Calculated properties

α-cristobalite SiO2(101) with 4.9 single silanols per nm², band of the antisymmetric C-H stretch of CH3 bonded to O (6 modes per cell) at the reacting site before the step O-Hf(OMe)3* + H2S → O-Hf(OMe)2(SH)* + MeOH (earlier: Hf(OMe)4 monomer binds at O-H and loses OMe as MeOH), 1.6 nm² cell; rev-vdW-DF2 (remark: not checked against measurements); infrared intensity (per cell, field normal to the surface): 39 km/mol